{"compound": "edgarite (Nb3FeS6)", "space_group": "P6322", "method": "DFT (r2SCAN)", "remark": "doubtful: the cell may not be fully relaxed", "lattice constant a [Å]": 5.770, "lattice constant c [Å]": 11.76, "expt.": "a = 5.771, c = 12.19 Å (edgarite)"}
{"compound": "ZrScPd16", "space_group": "C2/m", "method": "PET-MAD-S 1.6 (machine-learned potential)", "bulk modulus [GPa]": 156}